DFT results

| crystal | symmetry | case | theory | remark | result |
|---|---|---|---|---|---|
| Ba2 Ni1 O6 Th1 | R-3m | - | r2SCAN meta-GGA | - | ΔEf -2.72 eV atom⁻¹ |
| Ge1 Mo2 N4 | Aea2 | - | r2SCAN meta-GGA | - | theoretical band gap Eg 0.00 eV |
| Cd1 Hg1 Se2 | I-42d | - | HSE06+D3 | - | ΔEf -0.48 eV atom⁻¹ |
| As1 Sb1 Ta1 | C2/m | - | r2SCAN meta-GGA | - | cell volume per atom 20.3 A^3/atom |
| potassium yttrium diphosphate | P2_1/c | (001) face | r2SCAN+rVV10 | - | ionisation energy 6.94 eV |
| ThSe2 | Pnma | - | HSE06 hybrid DFT | - | theoretical band gap Eg 1.23 eV |
| Pd2 Rh1 | P4/nmm | - | r2SCAN meta-GGA | the magnetic order is undecided | magnetic moment per atom 0.27 μB per atom |
| Ta2ON2 | P2/m | - | r2SCAN meta-GGA | - | theoretical band gap Eg 0.00 eV |
| B2 N5 Nb11 | Pmn2_1 | (031) face | DFT (PBEsol) | - | surface energy 2.74 J/m² |
| LiMnMoO4F | Cc | - | r2SCAN meta-GGA | - | ΔEf -2.35 eV atom⁻¹ |
| MgReN3 | P21 | - | r2SCAN meta-GGA | - | bulk modulus B 64 GPa |
| Mo1 N4 W1 | Pmmn | - | r2SCAN meta-GGA | - | ΔEf -0.39 eV atom⁻¹ |